{"compound": "Zr2PCl2", "space_group": "P-3m1", "method": "r²SCAN+rVV10", "mass per unit volume [g/cm³]": 4.41, "formation energy ΔE_cp relative to the most competing phases [meV/atom]": 7, "cohesive energy of the solid [eV/atom]": 5.47, "density of states at the Fermi energy [per eV per atom]": 0.26}
{"compound": "BePtSe2", "space_group": "P42/mmc", "system": "temperature: 300", "method": "Boltzmann equation in PET-MAD, on a structure that the potential relaxed and DFT didn't", "wave-like tunneling fraction of κ_L at 300 K from the Boltzmann transport equation with a machine learning potential [%]": 0.0, "MLIP-BTE ratio of four-phonon to total scattering for heat-conducting modes at T = 300 K [%]": 7, "Λ_50 at 300 K (phonon BTE, MLIP) [nm]": 170.7}
{"compound": "AcBiI", "space_group": "Cmcm", "system": "wavelength: 633, thickness: 10", "method": "r2SCAN", "lowest principal plasma energy [eV]": 0.29, "optical reflectivity at a wavelength of 633 nm [%]": 35, "−ε_1/ε_2 at 633 nm": 0.00, "CIELAB lightness": 62, "CIE a*": 6, "CIELAB b*": 1}
{"compound": "LiNiCuSi", "space_group": "F-43m", "method": "r2SCAN", "r2SCAN resistivity of a square wire of width 8 nm at 300 K [μΩ·cm]": 15.2}